Computed values

We ran DFT (r2SCAN) on AgGa(SeO4)2 (P-3) and found that its calculated band gap is 2.7 eV.

When La6In5Bi (Immm) is calculated with DFT (r2SCAN), the field gradient Vzz (Bi) is -25.2 ×10²¹ V/m², the field gradient's asymmetry (Bi) is 0.16, the quadrupole coupling size (Bi) is 257 MHz and the highest NQR line (Bi) is 42.8 MHz.

When Nb3PdAg (I4mm) is calculated with DFT (r2SCAN), the unscreened plasma energy of free electrons is 4.26 eV, the least unscreened plasma energy over polarisations is 3.41 eV, the lowest plasmon is 11.60 eV, the sunlight absorbed by an opaque piece is 38 %, the daylight through a 10 nm film is 15 % and the width of hyperbolic range is 0.00 eV.

We ran r²SCAN+U on Mn3Sb(PO4)4 (Cm) and found that its calculated band gap is 0.0 eV.

When Ba2ScVO6 (Fm-3m) is calculated with DFT (r2SCAN), the gap slope with pressure is 12.1 meV/GPa, the calculated gap slope with log volume is -1.99 eV, the calculated least direct gap slope with log volume is -2.03 eV and the hydrostatic bulk modulus is 165 GPa.

When Sc4BBr2Cl3 (C2/m) is calculated with DFT (r2SCAN), the volume is 22 Å³ per atom.

We ran DFT (r2SCAN) on TlMgRu2O8 (C2/m) and found that its volume is 16 Å³ per atom.

We ran DFT (r2SCAN) on Rh2NiSi (Fm-3m) and found that its states at the Fermi level is 0.55 per eV per atom.

We ran hybrid DFT (HSE06) on Sr2FeAl3O8 (P21) and found that its sizes of the largest moments within atomic spheres (Fe) is 3.80 μB and its sizes of the largest moments within atomic spheres (O) is 0.16 μB.

When AgGaGeSe4 (I-4) is calculated with r²SCAN+rVV10, the distance to the next valence band is 0.00 eV.

We ran DFT (r2SCAN) on La5Pt4AuAl15 (I4mm) (remark: metallic, and in good metals electrons carry most of the heat) and found that its bulk over shear modulus is 1.95, its longitudinal sound speed is 4.91 km/s, its transverse sound speed is 2.71 km/s, its mean sound speed is 3.02 km/s, its Debye temperature is 329 K and its minimum lattice thermal conductivity is 0.77 W/(m K).

When La3Ni4Zn2 (C2/m) is calculated with DFT (r2SCAN), the mean Bader basin volume (La) is 23.1 Å³, the mean Bader basin volume (Ni) is 17.5 Å³ and the mean Bader basin volume (Zn) is 17.4 Å³.